Simulation summary

| Compound | Space group | Case | Method | Remark | Result |
|---|---|---|---|---|---|
| ordered Al0.5Ga0.5 | Cm | - | r2SCAN | doubtful: two programs disagree under PBEsol | mean distance to the nearest neighbour 2.538 Å; lattice constant a 12.02 Å; lattice constant c 7.404 Å |
| ordered NbAs0.5P0.5 | Cm | - | BEEF-vdW | - | formation energy -0.81 eV per atom |
| Sc-Au-In compound Sc4Au3In | R-3m | under an applied pressure of 4.5 GPa | LDA | - | volume 18.2 Å³ per atom |
| strontium orthotitanate | Pbam | - | PBEsol | - | hole mass (harmonic mean over directions) 1.137 m_e; shear modulus (Hill average) 63.87 GPa; Young's modulus (Hill average) 163.2 GPa; Poisson's ratio (Hill average) 0.278; longitudinal speed of sound in a polycrystal 6.416 km/s |
| Ru-Pt-Al compound Ru2PtAl3 | Cmmm | under an applied pressure of 1.5 GPa | r2SCAN | - | density of states within about 0.2 eV of the Fermi level 0.217 states/eV per atom |
| ordered Mg0.6Zn0.4O | R-3m | - | PBEsol+U | - | mean electron effective mass 0.30 electron masses |
| Rh2PtAl3 | P4/mmm | - | rMS-RPBEl | - | density of states within about 0.2 eV of the Fermi level 0.425 states/eV per atom |
| NaLiZnS2 | P3m1 | - | AM05 | - | formation energy -1.01 eV per atom |
| Rb2Po | I4/mmm | - | PBEsol | - | volume 53.3 Å³ per atom |
| ordered Mg0.4Cd0.2Zn0.4O | R3m | - | HSE06 | - | calculated band gap 2.18 eV |
| In4BSb5 | Imm2 | +1% biaxial strain in the (001) plane | r2SCAN | - | density of states within about 0.2 eV of the Fermi level 0.034 states/eV per atom; energy relative to the unstrained cell 1.424 meV/atom; mean in-plane stress, positive in tension 0.718 GPa |
| LaPdZn2Si (lanthanum palladium zinc silicide) | Imm2 | - | r2SCAN+SOC | - | formation energy -0.65 eV per atom |
| MgFe2O3 (magnesium iron oxide) | C2/m | - | r2SCAN+rVV10 | not the ground state | net magnetic moment 0.00 μB per atom |
| Sr2YScPt4Zn2 | C222 | - | PET-OMat-S (machine-learned potential) | without LO-TO splitting | highest zone-center phonon frequency 227 cm⁻¹ |
| CaMgVI6 (calcium magnesium vanadium iodide) | P312 | (0001) in-plane biaxial strain of +2% | HSE06+D3 | - | strain normal to the (0001) plane -1.269 % |
| Ti-Nb-Rh compound Ti2NbRh3 | P4/mmm | - | SevenNet-l3i5 (machine-learned potential) | - | shear modulus (Hill average) 37.18 GPa; Young's modulus (Hill average) 105.3 GPa; elastic constant C11 240.7 GPa; elastic constant C12 191.7 GPa; elastic constant C13 194.9 GPa; elastic constant C33 245.6 GPa |
| ordered Hg0.25Mg0.75Te0.5Se0.5 | Amm2 | - | r2SCAN+SOC | doubtful: it includes the strain energy of another functional's geometry | energy of mixing from HgMg3Te4 and HgMg3Se4 in the Amm2 structure 16.50 meV/atom |
| AgNaSn2Br6 (silver sodium tin bromide) | R3 | - | SCAN+rVV10 | doubtful: it includes the strain energy of another functional's geometry | formation energy -1.04 eV per atom |
| ScMnNiPt | F-43m | - | r2SCAN | - | net magnetic moment 1.23 μB per atom |
| Hf-Au-Al compound HfAuAl | F-43m | (001) in-plane biaxial strain of +1% | r2SCAN | - | volume 20.4 Å³ per atom |
| K2NiF4-type Rb2MgF4 | - | +3% strain applied along the [100] axis | PBEsol | - | energy relative to the unstrained cell 2.968 meV/atom; uniaxial stress, positive in tension 1.901 GPa |
| MgHgZn2S4 | R3m | +2.4% biaxial strain in the (0001) plane | HSE06 | - | calculated smallest direct gap 1.919 eV; energy relative to the unstrained cell 9.156 meV/atom; mean in-plane stress, positive in tension 2.704 GPa |
| Mg-Ta-Au compound MgTaAu2 | I4/mmm | keeping the MgTaIr2 lattice | PBEsol | - | resistivity from phonons at 300 K (in the basal plane) 19.27 μΩ cm; resistivity from phonons at 300 K (along c) 29.71 μΩ cm; electron-phonon coupling constant λ 0.505; electrons' mean free path at 300 K 5.162 nm |
| Ti2MoSi6 (titanium molybdenum silicide) | C222 | - | r2SCAN | - | volume 13.7 Å³ per atom |